First-principles data

According to hybrid DFT (HSE06), Sr on Hf's site next to a vacancy of O in monoclinic HfO2 (P21/c) (on the O site with 3 Hf neighbours at a mean 2.08 Å, net spin 0 μB at charge +2 and 1 μB at charge +1, in a metastable form at charge +1) (remark: one charge is never the lowest (negative U); the carrier changes its orbital on the way; from an extrapolated curve; such barriers missed their lab check, and real ones can be far lower) has a classical activation energy for electron capture at charge +2, from the CC diagram of 0.06 eV.
At the PBE0-D3(BJ)/SMD//B3LYP-D4 level, hydrolysis of the Si–N bond in the SiCN cluster model SiF3-N(CH3)SiH3 by H2O in aqueous solution (3 further explicit waters, in pure water, associative path) (remark: this method missed its lab check; no saddle was found, so a constrained structure stands in for it) shows a free energy of the third transition state (Si-N bond breaking) with respect to the isolated reactants at 25 °C of -14.1 kJ mol⁻¹.
At the DD-PBE0 on HSE06 geometries level, Sn on Y's site in cubic Y2O3 (Ia-3) (charge -2, spin 1/2, on the Y site with 6 O at a mean 2.28 Å, about C3 symmetry, nucleus: O with 3 Y at 2.18 to 2.29 Å and 1 Sn at 2.39 Å, 2.39 Å from the atom with the most spin, mean of 3 alike) (remark: this charge is never the stable one) shows an isotropic ¹⁷O hyperfine constant A_iso of 0.16 MHz, an axial component of the ¹⁷O hyperfine tensor, (A∥ − A_iso)/2 of -3.55 MHz, an e²qQ/h for ¹⁷O of -1.64 MHz and a Voronoi spin population of the atom of 0.031 electrons.
At the r2SCAN+rVV10 level, the reaction Si-H + HBr → Si-Br + H2 of one molecule with one Si-H bond in a-Si:H with C_H = 10 at.% (simulation cell: H12Si108) (mean over 2 typical bonds) (remark: barely checked against measurements; a learned potential made the glass; some cells of the glass have a lower form; probably about 0.2 eV too low, to judge by coupled cluster on molecules; the molecule may have easier ways to react) shows an energy of the transition state with respect to the separated reactants (free molecule and glass) of 1.25 eV.
According to CCSD(T)//ωB97X-D3(BJ), the gas-phase dissociative electron attachment e⁻ + Si(CH2tBu)Cl3 → SiCl3⁻ + CH2tBu (remark: not checked against measurements) has a thermochemical threshold at 0 K of 0.99 eV.
At the RPBE level, Ru on the Sc site at the coincidence interface between Al3Sc(111) and O-terminated α-quartz SiO2(0001) (one solute atom per 0.87 nm², matched at 3:4 surface cells, rotated by 30°, SiO2 strained by 1.7% and 1.7%) (remark: not checked against measurements; an idealized interface, with no sites tried inside the SiO2; the partner has distorted; a lower structure may exist; the solute relaxes over 1 Å off that site) shows a lowest segregation energy, referenced to a substitutional site in bulk Al3Sc (negative values favour segregation) of -0.75 eV.
According to LAK with a full core hole on r2SCAN geometries, an O atom (of a hydroxyl; neighbours Ga at 1.87 Å (which has 4 O), In at 2.19 Å (6 O), In at 2.60 Å (5 O); H at 0.993 Å; 0.99 Å from the defect) at interstitial H (charge +1; as a hydroxyl; nearest metals Ga at 2.3 Å, Ga at 2.6 Å, In at 2.7 Å, Ga at 2.9 Å and Ga at 3.1 Å) in amorphous InGaZnO4 with a low mass density of 4.75 g cm⁻³ (1 eV broadening, energy scale calibrated to ZnO's measured peak) (remark: not checked against measurements; a learned potential made the glass; includes a lasting rearrangement of the glass) has an O K-edge XANES peak height (absolute cross section, peak 1 of 3) of 1.10 Mb, an O K-edge absorption cross section at the 2nd of 3 peaks of 1.09 Mb and an absolute height of the 3rd of 3 oxygen K-edge absorption peaks of 0.47 Mb.
According to transition-state theory on ωB97M-V//r2SCAN+rVV10, the reaction Co(CO)3(NO) → Co(CO)2(NO)* + CO (neutral ligand's displacement) on hydroxylated (0001) surface of α-Al2O3 with a bridging OH density of 15.3 nm⁻² (1.37 nm² cell) (remark: not checked against measurements; its electronic state is in doubt) has a log10 k_ads→TS (k in s⁻¹) at 300 °C of 3.2 and a log10 k_ads→TS (k in s⁻¹) at 400 °C of 4.8.
At the LAK on r2SCAN geometries level, an O atom (bonded to 2 In and 1 Ga; to 3 In and 1 Ga without the defect; 3.82 Å from the defect) at interstitial H (charge -1; as H on metal; nearest metals Ga at 1.8 Å, In at 2.0 Å, In at 2.7 Å, Ga at 3.2 Å and In at 3.4 Å) in In-Ga-O in the amorphous phase (In:Ga at. ratio 1:2) (remark: such values missed their lab check; a learned potential made the glass; usually not the lowest form at this charge) shows a nuclear quadrupole coupling constant C_Q of ¹⁷O of 3.71 MHz.
At the DFT-LDA level, (Zn, Ti)-codoped w-AlN with Zn on 8.33% and Ti on 8.33% of cation sites ((0001) film at +3% biaxial strain, one quasi-random Al40Zn4Ti4N48 cell, uniform polarization reversal through the layered hexagonal structure) (remark: the same calculation in r2SCAN+rVV10 missed its lab check; real films switch at far lower fields) shows an intrinsic coercive field from the maximum slope of the switching path, forward of 15.2 MV/cm and a backward intrinsic coercive field (maximum-slope estimate from the switching path) of 14.7 MV/cm.
According to r2SCAN on HSE06 geometries, the Ca-H pair (Ca_Al–H_i) in Al1 N1 (charge +1, spin 1/2, about C1 symmetry, nucleus: Al with 4 N at 1.85 to 1.91 Å, 1.91 Å from the atom with the most spin) has an aluminum-27 nuclear quadrupole coupling eQV_zz/h of 5.76 MHz and a Voronoi spin population of the atom of -0.006 electrons.
According to PBE0-D3(BJ)/SMD//B3LYP-D4, the scission by aqueous HF2⁻ of the Ti–N bond in a Ti(OH)3-NHTi(OH)3 cluster modeling the oxidized surface of titanium nitride (3 further explicit waters, etchant at 1 mol/L, a path on which the metal first binds the new group) (remark: this method missed its lab check; the metal has fewer neighbors than in many solids, so may react far more easily than its film; the metal may hold too few waters; ωB97M-V's barriers on metals are below measured ones; forms with a further bridge, which can be much lower, were left out) has a Gibbs free energy barrier at 25 °C (largest rise from the reactants or any preceding minimum) of 12.3 kJ mol⁻¹ and a lg(k/s⁻¹) per bond from Eyring theory at 25 °C and c(etchant) = 1 mol/L of 10.6.
According to r2SCAN on HSE06 geometries, the Ca-Fe pair (Ca_Ga–Fe_Ga) in Ga1 N1 (charge +1, spin 5/2, about Cs symmetry, nucleus: Fe with 4 N at 1.83 to 1.94 Å, part of the defect and with the most spin) (remark: the ground state is unsure) has a Voronoi spin population of the atom of 3.403 electrons.
According to CCSD(T)//ωB97X-D3(BJ), F⁺ fragment ion production via e⁻ + Ta(SiH3)F4 → Ta(SiH3)F3 + F⁺ + 2e⁻ in the gas phase (remark: not checked against measurements) has a thermochemical threshold at 0 K of 23.34 eV.
According to LAK + Landauer transport, the (31-43) twin grain boundary in WC (remark: the same calculation in r2SCAN missed its lab check on pure metals' clean boundaries) has a specific resistance of 12.7 fΩ m², a 1 − T̄ (T̄ = mean electron transmission probability) of 72.7 % and a G/A (Landauer) of 0.05721 ×10¹⁵ S/m².
At the harmonic transition-state theory on r2SCAN+rVV10//rev-vdW-DF2 level, the reaction Al(CH3CH(CH2)CH3)(MeCp)* → Al(CH3CH(CH2)CH3)* + (MeCp)* on Al-terminated D023-ZrAl3(110) (remark: the same calculation in rev-vdW-DF2 missed its lab check on barriers; no saddle, as the path falls straight to the products) shows a 300 °C reverse rate constant per site at unit coverages, log10(k/s⁻¹) of 10.3.